Simulation summary

Crystal, Symmetry, Theory, Result
CaBi2Al2O7, R32, DFT-HSE06, calculated bandgap 4.59 eV
NaCa2YBr8, P2/m, r2SCAN+rVV10, cell volume per atom 31.7 Å³/atom
AlOF, "Pnma, orthorhombic", DFT-r2SCAN, B0 104 GPa
SnGaPdIrSr, "P4/nmm, tetragonal", DFT-r2SCAN, Ga 4p orbital occupancy per atom 2.2; mean energy of the filled gallium 4p states measured from the Fermi level -2.81 eV; Sn 5s orbital occupancy per atom 1.5; mean energy of the filled tin 5s states measured from the Fermi level -8.01 eV; Sn 5p orbital occupancy per atom 2.9; mean energy of the filled tin 5p states measured from the Fermi level -3.33 eV
Fe8Ge2B3, Pmmn, DFT-r2SCAN, average Bader volume of Fe 10.2 Å3; average Bader volume of Ge 15.1 Å3; average Bader volume of B 7.7 Å3
Zn4NiLu, "P-6m2, hexagonal", DFT-r2SCAN, Lu 5d orbital occupancy per atom 2.8; mean energy of the filled lutetium 5d states measured from the Fermi level -2.46 eV; Lu 4f orbital occupancy per atom 14; mean energy of the filled lutetium 4f states measured from the Fermi level -5.09 eV; Ni 3d orbital occupancy per atom 9.0; mean energy of the filled nickel 3d states measured from the Fermi level -1.73 eV
Sr8Mg, I4/mmm, DFT-r2SCAN, "plasma frequency ωp 2.47 eV; square root of the mean-square Fermi velocity 3.35 ×10⁵ m/s; ρλ 29.3 ×10⁻¹⁶ Ω m²; ħω_p,min 2.26 eV; maximum plasma frequency 2.84 eV; ρλ product along the best axis 23.2 ×10⁻¹⁶ Ω m²"
In3Sn, P4/mmm, DFT-r2SCAN, density of states at the Fermi energy 0.47 per eV per atom
La3Cu2Al2, Immm, DFT-r2SCAN, worst-axis resistivity scaling figure of merit ρ0 × λ 35.4 ×10⁻¹⁶ Ω m²
BaSrRh4Sn2, P-6m2, DFT-r2SCAN, ε2^inter(0.5 eV) 49; ε2^inter(0.75 eV) 35; ε2^inter(1 eV) 28; ε2^inter(1.25 eV) 18; ε2^inter(1.5 eV) 14; ε2^inter(2 eV) 11
GaAu, "Pnma, orthorhombic", DFT-r2SCAN, spectral width of the indefinite-permittivity range 0.00 eV; mean imaginary dielectric constant ε₂ due to interband transitions at wavelengths of 800 to 2500 nm 47
Pt3Pd4, "C2/m, monoclinic", DFT-r2SCAN, enthalpy of formation 0.04 eV/atom